1. F interstitial in an amorphous Ga-Zn mixed oxide (Ga:Zn = 5:1 by moles of metal), at a site where it rests at charge -1 as a fluoride ion, with F bonded to Ga at 1.96 Å, Ga at 2.03 Å, Fermi level at the conduction band minimum, against ½F2: HSE06 (remark: a learned potential made the glass; not checked against measurements; one site in one model; includes a lasting rearrangement of the glass) formation energy (charge -1) -3.42 eV
2. β-Ga2O3 (space group C2/m), C on O's site next to Fe on Ga's site, in its lowest form at each charge: HSE06 (remark: the supercell may bias an open shell's anisotropy; not checked against measurements) slope of the formation energy with tensile biaxial strain in the (001) plane (charge -1, Fermi level at the valence band top) -169 meV/%, slope of the formation energy with tensile strain under uniaxial stress along [100] (charge -1, Fermi level at the valence band top) -42 meV/%
3. bilayer of BiTeCl (Te-Bi-Cl from the bottom) on BiTeCl (Cl-Bi-Te from the bottom) in AcB CaB stacking, sites lettered from the bottom, anions in capitals: HSE06 on r²SCAN+rVV10 geometries (remark: not checked against measurements) mean electrostatic potential at the upper layer's atoms minus the lower's -35.2 mV
4. Nb(110) + 3.3 Br/nm² (adsorbed on the bare surface), reaction Br(g) → Br(surface), 0.92 nm² cell: rev-vdW-DF2//r²SCAN+rVV10 (remark: r2SCAN+rVV10 missed its lab check) mean reaction energy (from zero up to this coverage) -4.46 eV
5. vacant As site close to the coherent, pseudomorphic Al0.25Ga0.75As/GaAs(001) interface, 5.0 Å into the Al0.25Ga0.75As from interface 1, at a site bonded to 1 Al + 3 Ga: HSE06 (remark: one site in one model; a metastable level; includes a wider rearrangement of the stack; this method missed its lab check) transition level above valence band of GaAs (+1/0) 0.71 eV, transition level below conduction band of GaAs (+1/0) 0.54 eV, transition level above valence band of Al0.25Ga0.75As (+1/0) 0.85 eV, transition level below conduction band of Al0.25Ga0.75As (+1/0) 0.72 eV, transition level above valence band of GaAs (0/-1) 0.62 eV, transition level below conduction band of GaAs (0/-1) 0.63 eV
6. single nickel atom on the (100) face of molybdenum: transition-state theory on PBEsol (remark: the same calculation in r2SCAN+rVV10 missed its lab check on barriers; probably depends on the cell's size; the prefactor is assumed, and may be tenfold off) rate per path of exchange with a surface atom (25 °C) 2.4e-06 s⁻¹, rate per path of exchange with a surface atom (100 °C) 0.011 s⁻¹, rate per path of exchange with a surface atom (250 °C) 160 s⁻¹, rate per path of exchange with a surface atom (400 °C) 32000 s⁻¹
7. V_O+F near the interface of the Al-doped HfO2/SiO2 stack on Si(001), 0.5 Å into the amorphous SiO2 from interface 2, the first interface of SiO2 with HfO2: HISS (remark: one site in one model; includes a wider rearrangement of the stack; not checked against measurements) binding energy (positive if bound) relative to a free F atom (charge +1 before and after) 7.08 eV, binding energy (positive if bound) relative to a free F atom (Fermi level at the VBM of Si) 5.84 eV
8. a free-standing (010) film of 6 cation layers cut from polar orthorhombic (Pca21) Hf0.5Zr0.5O2, polar axis c, Hf and Zr in alternate planes, with 2 × (O added as a peroxide) on each face per 27 Å² cell: LDA on r²SCAN+rVV10 geometries (remark: not checked against measurements) magnitude of the difference between its faces' vacuum levels 1.02 eV
9. amorphous Al2O3 on amorphous InGaZn4O7, O atom (bonded to 3 Al at 1.80 to 1.83 Å; 4.6 Å from the defect's centre; 0.2 Å into the amorphous Al2O3 from the interface) at an O vacancy (charge 0; 2.2 Å into the amorphous InGaZn4O7 from the interface) in a stack: r²SCAN ΔSCF on HSE06 geometries (remark: atoms' shifts narrowly missed their lab check; one small model of the interface) core-level O 1s binding-energy shift (relative to the mean line inside the amorphous Al2O3 without the defect) 1.01 eV
10. wurtzite AlN with 4.17% Li and 4.17% P on the cation sublattice, stress-free, one quasi-random Al44Li2P2N48 cell, uniform polarization reversal through the layered hexagonal structure: HSE06 on r²SCAN+rVV10 geometries (remark: not checked against measurements) switching barrier 222.8 meV per formula unit
11. SiO2(101) surface (α-cristobalite) bearing 4.9 OH/nm² as single silanols, reaction O-Hf(C5H5)(NMe2)2* + MeOH → O-Hf(C5H5)(NMe2)(OMe)* + HNMe2 (co-reactant's ligand exchange; following O-H* + HfCp(NMe2)3 → O-Hf(C5H5)(NMe2)2* + HNMe2; the grafted Hf is bonded to one O of the surface), 1.63 nm² cell: transition-state theory on rev-vdW-DF2//r²SCAN+rVV10 (remark: r2SCAN+rVV10 missed its lab check on barriers; a higher saddle may lie on the way; a lower path may exist) log10 of the rate of crossing the barrier in s⁻¹ (from the gas at 1 Torr, per free site, 100 °C) 4.7, log10 of the rate of crossing the barrier in s⁻¹ (from the gas at 1 Torr, per free site, 200 °C) 4.0, log10 of the rate of crossing the barrier in s⁻¹ (from the gas at 1 Torr, per free site, 300 °C) 3.5, log10 of the rate of crossing the barrier in s⁻¹ (from the gas at 1 Torr, per free site, 400 °C) 3.2, log10 of the rate constant of crossing the barrier in s⁻¹ (from the adsorbed state, 100 °C) 6.9, log10 of the rate constant of crossing the barrier in s⁻¹ (from the adsorbed state, 200 °C) 8.2
12. gaseous AsCl2(hmds), name: (bis(trimethylsilyl)amino)dichloroarsine: B2GP-PLYP-D3(BJ)//ωB97X-D3(BJ) (remark: not checked against measurements) vertical ionization energy 9.26 eV, adiabatic ionization energy 8.64 eV, adiabatic electron affinity 1.64 eV, anion vertical detachment energy 3.45 eV
13. w-Al0.75Sc0.25N with 2.08% P on the anion sublattice, stress-free, one quasi-random Al36Sc12PN47 cell, lowest unconstrained path found for polarization reversal in 48 formula units: PBEsol (remark: not checked against measurements) switching barrier 66.1 meV per formula unit
14. C-site vacancy close to the SiO2/4H-SiC interface, model 3 with SiO2 on both polar faces, 3.8 Å into the 4H-SiC from interface 1, the Si face, (0001), of 4H-SiC against SiO2, at a site bonded to 4 Si: HSE06 (remark: one site in one model; this method missed its lab check) vertical level above valence band of 4H-SiC (charge +2 to +1) 1.78 eV, relaxation energy after the vertical transition (charge +2 to +1) 0.51 eV, vertical level above valence band of 4H-SiC (charge +1 to +2) 0.64 eV, relaxation energy after the vertical transition (charge +1 to +2) 0.63 eV, mass-weighted displacement ΔQ between the charge states (+2/+1) 2.2 amu^½ Å
15. H_Co defect 0.9 Å beneath the Co/Si-terminated (100) surface of CoSi, H sits at the side of the vacancy, whose formation is included: RPBE on rescaled rev-vdW-DF2 geometries (remark: the same calculation in rev-vdW-DF2 missed its lab check on pure metals) segregation energy (from the like site 4.3 Å deep, negative if this site is favored) -0.73 eV
16. Si (space group Fd-3m, No. 227), Hf substituting for Si at the 90° Shockley partial, Burgers vector 1/6⟨112⟩, line along ⟨110⟩, glide plane (111), core structure: glide set, with the double-period reconstruction, one defect per 15.4 Å of line: dielectric-dependent r²SCAN hybrid on r²SCAN geometries (remark: the same calculation in r2SCAN missed its lab check) binding energy to the dislocation (positive if they attract, charge 0) 1.17 eV
17. GaAs (space group F-43m), Cr on Ga's site at the Ga core of the Lomer edge dislocation, Burgers vector 1/2⟨110⟩, line along ⟨110⟩, glide plane (001), core structure: 5/7 ring, one defect per 16.0 Å of line: r2SCAN (remark: the crystal between the cell's cores is strongly sheared) distance from Cr to its nearest atom (in the bulk, charge -1) 2.46 Å, Löwdin charge of Cr (in the bulk, charge -1) 0.86 e, Hirshfeld moment of Cr (in the bulk, charge -1) 3.57 μB
18. interface model of orthorhombic Hf0.5Zr0.5O2(100) on a-SiO2, O atom (bonded to 1 Si at 1.61 Å and 1 Zr at 2.04 Å with an angle of 104°; 4.4 Å from the defect's centre; 0.3 Å into the amorphous SiO2 from the interface) at an O vacancy with 2 Al in place of Zr and Hf beside it (charge -2; 0.8 Å into the orthorhombic Hf0.5Zr0.5O2 from the interface) in a stack: r²SCAN ΔSCF on HSE06 geometries (remark: atoms' shifts narrowly missed their lab check; one small model of the interface; the alloy is an ordered stand-in; includes a wider rearrangement of the stack; atoms move off their sites; includes this model's interface dipole) core-level O 1s binding-energy shift (relative to the mean line inside the orthorhombic Hf0.5Zr0.5O2 without the defect) -0.57 eV
19. wurtzite GaN (space group P63mc, No. 186), Sn_Ga–F_i complex, charge 0, Cs symmetry, local vibrational mode: the 2nd highest of 6, mostly of atoms other than the defect's F: r2SCAN share of the mode's kinetic energy (on an N 2.30 Å from the defect's F) 0.45, share of the mode's kinetic energy (on an N 2.29 Å from the defect's F) 0.36, share of the mode's kinetic energy (on the defect's F) 0.08
20. surface reaction CH2C(CH)O_ads → CHC(CH)O_ads + H_ads on RuAl(110), Al/Ru termination: rev-vdW-DF2 (remark: not checked against measurements) reaction energy (each species adsorbed separately) 0.39 eV
21. gaseous Pt(C2Me2)(CO)2, name: (2-butyne)dicarbonylplatinum: ωB97M-V//ωB97X-D3(BJ) C 2p share of the orbital emptied by vertical ionization 60 %, Pt 5d share of the orbital emptied by vertical ionization 28 %, H 1s share of the orbital emptied by vertical ionization 6 %, O 2p share of the orbital emptied by vertical ionization 4 %, root-mean-square radius of the orbital emptied by vertical ionization 1.9 Å
22. a-Al2O3/a-In3GaZn2O8 stack, C on O's site with added H (charge +5; 0.7 Å into the amorphous In3GaZn2O8 from the interface; nearest its centre are O at 1.6 Å, C at 1.6 Å and H at 1.6 Å) in a stack: PBEsol on HSE06 geometries (remark: atoms' shifts narrowly missed their lab check; one small model of the interface; includes a wider rearrangement of the stack; an unsure alignment; atoms move off their sites) initial-state O 1s binding-energy shift caused by the defect (one atom 2.8 Å from the defect's centre, the higher in value of 2 sorts there) 2.25 eV, initial-state Al 2p binding-energy shift caused by the defect (one atom 2.9 Å from the defect's centre) 0.24 eV, initial-state O 1s binding-energy shift caused by the defect (one atom 3.1 Å from the defect's centre) 0.30 eV, initial-state Al 2p binding-energy shift caused by the defect (one atom 3.1 Å from the defect's centre) 0.63 eV, initial-state Al 2p binding-energy shift caused by the defect (one atom 3.6 Å from the defect's centre) -0.03 eV, initial-state In 3d binding-energy shift caused by the defect (one atom 3.7 Å from the defect's centre) 0.63 eV
23. bulk GaAs (F-43m) in which 3.12% of the gallium sites are occupied by boron (impurity density 6.9×10²⁰ cm⁻³), periodic array of neutral dopants, at the undoped r2SCAN lattice, no spin-orbit coupling: HSE06 on r²SCAN geometries (remark: not checked against measurements) shift of the valence band edge on doping (aligned at the host's cores) 0.001 eV, spectral weight kept by the valence band edge 98 %, share of the valence band edge on B 0.5 %, shift of the conduction band edge on doping (aligned at the host's cores) -0.106 eV, spectral weight kept by the conduction band edge 89 %, share of the conduction band edge on B 3.3 %
24. amorphous InGaZnO4 with a low mass density of 4.75 g cm⁻³, In atom (bonded to 5 O and 1 H; to 5 O without the defect; 2.25 Å from the defect) at an O vacancy with one H 4.1 Å away (charge +1; as H on metal; the missing O was bonded to 2 Ga and 1 Zn; the metals nearest to the vacant site are Zn at 2.0 Å, Ga at 2.5 Å, Ga at 3.3 Å, In at 3.6 Å and In at 3.7 Å): r2SCAN (remark: such values missed their lab check, which had only other elements; a learned potential made the glass; includes a lasting rearrangement of the glass) quadrupole coupling C_Q of ¹¹⁵In 147 MHz, field-gradient asymmetry η 0.78